gaseous ZnMe(nPr), name: methyl(propyl)zinc by ωB97M-V//ωB97X-D3(BJ) → vertical IE 8.96 eV
gaseous Sn(O)H, name: hydridooxotin by CCSD(T)//ωB97X-D3(BJ) (remark: not checked against measurements) → vertical IE 9.61 eV, adiabatic ionization energy (rearranged cation) 4.72 eV, E(neutral) − E(anion) with both at the neutral equilibrium geometry 2.36 eV, AEA 2.45 eV, vertical detachment energy of the anion 2.47 eV
gaseous Al(C5Me5), name: (pentamethylcyclopentadienyl)aluminium by B2GP-PLYP-D3(BJ)//ωB97X-D3(BJ) (remark: not checked against measurements) → vertical IE 7.31 eV, adiabatic IP 7.00 eV
gaseous SbH2(NMe2), name: (dimethylamido)dihydridoantimony by PBE0-D3(BJ)//ωB97X-D3(BJ) (remark: not checked against measurements) → vertical IE 8.16 eV, adiabatic IP 7.43 eV
gaseous PCl2(OSiMe3), name: dichloro(trimethylsiloxy)phosphine by PBE0-D3(BJ)//ωB97X-D3(BJ) (remark: not checked against measurements) → vertical IE 9.58 eV, adiabatic IP 8.64 eV, AEA 0.97 eV, vertical detachment energy of the anion 3.16 eV
gaseous AlCl3(py), name: trichloro(pyridine)aluminium by ωB97M-V//ωB97X-D3(BJ) (remark: not checked against measurements) → vertical IE 10.56 eV, adiabatic IP 9.78 eV, E(neutral) − E(anion) with both at the neutral equilibrium geometry 0.87 eV, AEA 1.38 eV, vertical detachment energy of the anion 1.69 eV
gaseous MoO2Cl(OtBu), name: (tert-butoxo)chlorodioxomolybdenum by r2SCAN-D4//ωB97X-D3(BJ) (remark: not checked against measurements) → vertical IE 10.37 eV, adiabatic IP 9.76 eV, E(neutral) − E(anion) with both at the neutral equilibrium geometry 0.65 eV, AEA 1.67 eV, vertical detachment energy of the anion 2.25 eV
gaseous SnMe(NH2)3, name: triamido(methyl)tin by PBE0-D3(BJ)//ωB97X-D3(BJ) (remark: not checked against measurements) → vertical IE 8.58 eV, adiabatic IP 7.98 eV
gaseous GeCl(NMe2), name: chloro(dimethylamido)germanium by PBE0-D3(BJ)//ωB97X-D3(BJ) (remark: not checked against measurements) → vertical IE 8.84 eV, adiabatic IP 8.24 eV, E(neutral) − E(anion) with both at the neutral equilibrium geometry 0.19 eV, AEA 0.58 eV, vertical detachment energy of the anion 1.40 eV
gaseous Rh(allyl), name: (allyl)rhodium by PBE0-D3(BJ)//ωB97X-D3(BJ) (remark: not checked against measurements) → vertical IE 6.92 eV, adiabatic IP 6.86 eV, E(neutral) − E(anion) with both at the neutral equilibrium geometry 0.25 eV
gaseous Ta(GeH3)Cl4, name: tetrachloro(germyl)tantalum by B2GP-PLYP-D3(BJ)//ωB97X-D3(BJ) (remark: not checked against measurements) → vertical IE 9.47 eV, adiabatic ionization energy (rearranged cation) 8.24 eV, E(neutral) − E(anion) with both at the neutral equilibrium geometry 1.91 eV, AEA 2.31 eV, vertical detachment energy of the anion 2.68 eV
gaseous VMe4, name: tetramethylvanadium by r2SCAN-D4//ωB97X-D3(BJ) (remark: not checked against measurements) → vertical IE 7.03 eV, adiabatic IP 6.84 eV, E(neutral) − E(anion) with both at the neutral equilibrium geometry 0.88 eV, AEA 1.30 eV, vertical detachment energy of the anion 1.61 eV
gaseous CuCl(OH), name: chloro(hydroxo)copper by ωB97M-V//ωB97X-D3(BJ) (remark: not checked against measurements) → vertical IE 10.78 eV
gaseous SnH(NMe2)2, name: bis(dimethylamido)hydridotin by B2GP-PLYP-D3(BJ)//ωB97X-D3(BJ) (remark: not checked against measurements) → vertical IE 6.98 eV, adiabatic IP 6.24 eV, E(neutral) − E(anion) with both at the neutral equilibrium geometry 1.28 eV, AEA 2.00 eV, vertical detachment energy of the anion 2.40 eV
gaseous GeOCl2, name: dichlorooxogermanium by CCSD(T)//ωB97X-D3(BJ) → vertical IE 11.04 eV
gaseous SnCl3(OiPr), name: trichloro(isopropoxo)tin by B2GP-PLYP-D3(BJ)//ωB97X-D3(BJ) (remark: not checked against measurements) → vertical IE 10.62 eV, E(neutral) − E(anion) with both at the neutral equilibrium geometry 0.90 eV, AEA 2.22 eV, vertical detachment energy of the anion 3.52 eV
gaseous AlF3(NHMe2), name: (dimethylamine)trifluoroaluminium by B2GP-PLYP-D3(BJ)//ωB97X-D3(BJ) (remark: not checked against measurements) → vertical IE 12.36 eV, AIE (cation is a loosely bound fragment complex) 9.69 eV
gaseous AlCl2(NH3), name: amminedichloroaluminium by CCSD(T)//ωB97X-D3(BJ) (remark: not checked against measurements) → vertical IE 7.36 eV, adiabatic IP 6.11 eV, E(neutral) − E(anion) with both at the neutral equilibrium geometry 0.87 eV, adiabatic electron affinity (anion is a weakly bound complex of fragments) 1.41 eV, vertical photodetachment energy of the anion (loosely associated fragments) 3.14 eV
gaseous BH2(NMe3), name: dihydrido(trimethylamine)boron by r2SCAN-D4//ωB97X-D3(BJ) (remark: not checked against measurements) → vertical IE 5.93 eV, adiabatic IP 5.36 eV
gaseous Ga(SH)3, name: tris(sulfanyl)gallium by ωB97M-V//ωB97X-D3(BJ) (remark: not checked against measurements) → vertical IE 9.95 eV, adiabatic IP 9.43 eV, AEA 1.04 eV, vertical detachment energy of the anion 2.18 eV
gaseous Ti(NH2)3, name: triamidotitanium by CCSD(T)//ωB97X-D3(BJ) (remark: not checked against measurements) → vertical IE 6.48 eV, adiabatic IP 6.39 eV
gaseous SF2, name: sulfur difluoride by B2GP-PLYP-D3(BJ)//ωB97X-D3(BJ) (remark: not checked against measurements) → vertical IE 10.20 eV, vertical detachment energy of the anion 3.13 eV
gaseous RuCl(CO)3, name: tricarbonylchlororuthenium by r2SCAN-D4//ωB97X-D3(BJ) (remark: not checked against measurements) → vertical IE 9.14 eV, adiabatic IP 7.95 eV, E(neutral) − E(anion) with both at the neutral equilibrium geometry 2.55 eV, AEA 2.98 eV, vertical detachment energy of the anion 3.66 eV
gaseous SrH2, name: strontium dihydride by PBE0-D3(BJ)//ωB97X-D3(BJ) (remark: not checked against measurements) → vertical IE 7.42 eV, adiabatic ionization energy (rearranged cation) 5.36 eV, E(neutral) − E(anion) with both at the neutral equilibrium geometry 0.66 eV, AEA 0.75 eV, vertical detachment energy of the anion 0.81 eV